DFT results

At the PBEsol+D3(BJ) level, a free-standing 2D crystal of HgGeSe3 (remark: doubtful) shows a workfunction of 5.8 eV.